First-principles data

- (010) In2AlAs2Sb surface [Cm, #8], 4.3-Å-thick slab: HSE06 hybrid DFT mean nearest-neighbor separation 2.518 Å, geometric slab thickness excluding atomic radii 3.084 Å, shortest interatomic distance 2.398 Å
- Ba3CaPd [R-3m, #166]: r2SCAN meta-GGA cell length a 8.948 Å, cell length c 10.96 Å